crystal & space group & system & lab value & functional & remark & result \\
\hline
SnSi$_{3}$ & Cmcm, No. 63 & (001) facet, 6.0 Å slab, dangling bonds saturated with H & - & HSE06@PBE & - & ionization potential (IP) 5.1 eV \\
HfCoNiSi$_{2}$ & C2/m, No. 12 & (010) facet, 5.5 Å thick & - & r²SCAN & - & work function φ 4.6 eV \\
3R-NbS$_{2}$ & - & - & NbS2 (phase not stated): formation enthalpy = -356 kJ/mol (298.15 K) & PET-OMat-S (machine-learned potential) & doubtful: it includes the strain energy of another functional's geometry & E$_{form}$ -1.0 eV atom⁻¹ \\
In$_{2}$S$_{2}$Se & C2, No. 5 & (100) facet, 14.8 Å thick & - & PBE & - & ionization potential (IP) 5.9 eV \\
PdPtGe & Pm, No. 6 & - & - & PBEsol & - & unit-cell parameter a 6.598 Å; unit cell dimension b 3.547 Å; lattice constant c 6.632 Å; ρ 13.81 g/cc; mean distance to the closest neighbouring atom 2.503 Å; β angle of the conventional unit cell 119.6 ° \\
B$_{2}$NP & R3m, No. 160 & (11$\bar{2}$0) facet, 8.7 Å thick & - & HSE06 & - & ionization potential (IP) 5.2 eV \\
Sc$_{2}$Al & - & thin film exposing the (11$\bar{2}$0) face, slab thickness of about 7 Å & - & PBE & - & work function φ 3.8 eV \\
Th2Co3Au & P-6m2 & - & - & r²SCAN & - & E$_{form}$ -0.1 eV atom⁻¹ \\
InGa2Al2As5 & R3m & - & - & PBEsol & without LO-TO splitting & ω$_{max}$(Γ) 365 cm^-1 \\
orthorhombic WP & - & (100) facet, 8.6 Å thick & - & PBE & - & work function φ 4.9 eV \\
NbP & Imm2, No. 44 & Si atom occupying a P lattice site (site 1 of 2), -3% biaxial strain in the (100) plane, 1/18 doping & - & PBE & - & unit-cell parameter a 3.242 Å; unit cell dimension b 3.452 Å; lattice constant c 11.09 Å; mean distance between the dopant and its 6 nearest neighbours 2.551 Å; atomic volume change ΔΩ/Ω$_{0}$ 0.295 % \\
Hf5Zr2N7 & R-3m & Pb substituting for Hf (site 2 of 3), 20% Pb & - & optB86b-vdW & - & density of electronic states g(E) within roughly 0.4 eV on either side of the Fermi level 0.216 states/eV per atom \\
Cs$_{3}$KSe$_{6}$ & Cm, No. 8 & - & - & PBE & doubtful & average ε$_{∞}$ 5.140; polarization-averaged long-wavelength refractive index 2.267 \\
HfZrTaVTe$_{8}$ & P2/m, No. 10 & - & - & PET-OMat-S (machine-learned potential) & doubtful: it includes the strain energy of another functional's geometry & alloy formation enthalpy from the P2/m parent compounds HfZrTa$_{2}$Te$_{8}$ and HfZrV$_{2}$Te$_{8}$ -10.44 meV/atom \\
AuGaSTe & R3m, No. 160 & (11$\bar{2}$0) facet, 8.5 Å thick & - & PBE & - & ionization potential (IP) 5.3 eV \\
YCl & R-3m & sheet, 1 layer & - & r2SCAN+D3(BJ) & - & mean distance to the closest neighbouring atom 2.767 Å; distance between the outermost atomic planes 6.330 Å; unit-cell parameter a 3.727 Å \\